| formula | symmetry | measured | method | remark | result |
|---|---|---|---|---|---|
| rock-salt ZnO | Fm-3m | ZnO (wurtzite, P63mc): zone-centre LO phonon = 574 cm⁻¹ (A1, bulk sample, Raman spectroscopy) | r2SCAN meta-GGA | - | strongest infrared line 240 cm-1; strongest infrared line's intensity 1310 km/mol; total infrared intensity 1310 km/mol; highest polar longitudinal frequency 544 cm-1 |
| AgZn2AlTe4 | I-42m | - | r2SCAN+rVV10 and r2SCAN | signs depend on the cell's orientation | piezoelectric strain coefficient (d14) -0.5 pC/N; piezoelectric strain coefficient (d36) 1.5 pC/N |